Calculated properties

compound; system; functional; remark; result
pristine Ru(0001); "tetrakis(dimethylamido)hafnium adsorbed on a full inhibitor layer of pyridine (bound by pyridine → pyridine*; 2.5 per nm²), in-plane cell area 1.57 nm²"; transition-state theory on r2SCAN+rVV10; "not checked against measurements; with estimated vibrations"; "E_a(molecular desorption, 250 °C) in the Arrhenius rate law 0.85 eV; log10 of the desorption prefactor of the molecularly adsorbed species in s⁻¹ at 250 °C 19.1; lg(k_des/s⁻¹), molecular desorption, T = 150 °C 9.0; lg(k_des/s⁻¹), molecular desorption, T = 250 °C 10.9; lg(k_des/s⁻¹), molecular desorption, T = 350 °C 12.2"
non-crystalline HfO2 with 6.7 surface OH groups per square nanometer; "tetrakis(dimethylamido)hafnium adsorbed on a full inhibitor layer of trichloro(propyl)silane (bound by Si(nPr)Cl3 + H* → SiC3H7Cl2* + HCl; 2.5 per nm²), in-plane cell area 1.19 nm²"; transition-state theory on rev-vdW-DF2//r2SCAN+rVV10; "not checked against measurements; one patch of a glass that a learned potential made; with estimated vibrations"; "E_a(molecular desorption, 250 °C) in the Arrhenius rate law 0.65 eV; lg(k_des/s⁻¹), molecular desorption, T = 150 °C 11.4; lg(k_des/s⁻¹), molecular desorption, T = 250 °C 12.9"